KPa2O5F (P4/mmm, tetragonal); r2SCAN; formation energy -3.60 eV per atom
WCoRh2 (Amm2); r2SCAN; magnitude of the Co spin magnetic moment with spin-orbit coupling 1.63 μB
CsMoO2F3 (Imma, orthorhombic); r2SCAN; conduction-band density-of-states effective mass 6.2 mₑ; conduction-band effective DOS at room temperature 3.9e+20 per cm³; gap to the next-higher conduction band 0.04 eV; valence-band hole effective mass 5.4 mₑ; valence-band density-of-states effective mass 8.7 mₑ; Nv at room temperature 6.4e+20 per cm³
Sr2Pd4GeP3 (P-4m2, tetragonal); r2SCAN; 4d-projected local density of states at the Fermi level per eV per strontium atom 0.37; 4d-projected local density of states at the Fermi level per eV per palladium atom 0.44; 4s-projected local density of states at the Fermi level per eV per germanium atom 0.14; 4p-projected local density of states at the Fermi level per eV per germanium atom 0.36; 3p-projected local density of states at the Fermi level per eV per phosphorus atom 0.64